Calculations on a shorted capacitor of wurtzite Zn0.67Mg0.33O (0001) between Mo-ended MoN(0001) electrodes (8 cation planes thick, ordered alloy with zigzag chains of the rarer cation, NiAs-type MoN strained to fit the film, single domain, at the interface that the polarization points away from) with r²SCAN+rVV10 (remark: not checked against measurements; an interface reacted) yield an areal number density of film O to electrode Mo contacts of 25.7 per nm², a minimum d(O–Mo) across the interface (film O, electrode Mo) of 2.07 angstrom, an average O(film)–Mo(electrode) contact distance of 2.14 angstrom, an areal number density of film Zn to electrode Mo contacts of 18.4 per nm², a minimum d(Zn–Mo) across the interface (film Zn, electrode Mo) of 2.77 angstrom and an average Zn(film)–Mo(electrode) contact distance of 2.98 angstrom.